bare bixbyite In2O3(111), surface In atom (bonded to 5 O, and to N of the adsorbate; 1.0 Å below the adsorbate-free surface's top heavy atom; one of 2 alike) beside intact adsorbed Hf(NMe2)4, coverage 0.56 per nm² / HSE06 ΔSCF on r²SCAN+rVV10 geometries (remark: its lab check passed, but had no case like this) / In 3d5/2 chemical shift referenced to the substrate's own In 3d5/2 line 0.08 eV